Simulation summary

Co(CH3C(CH2)CH3)Cl adsorbed on Al/Co-terminated CoAl(110); rev-vdW-DF2; shortest interfacial Co–Al bond, adsorbate Co to surface Al 2.28 Å; nearest-neighbor distance from adsorbate Co to surface Co 2.53 Å; shortest interfacial C–Co bond, adsorbate C to surface Co 2.22 Å; shortest interfacial H–Co bond, adsorbate H to surface Co 1.84 Å; shortest interfacial Cl–Co bond, adsorbate Cl to surface Co 2.29 Å; maximum Co-C bond length within the adsorbate 2.00 Å